compound	space group	system	method	mean screening shift of Ti 2p3/2 [eV]
Ti₈O₁₃ (titanium oxide)	R3̄, #148	element: Ti	r2SCAN	0.06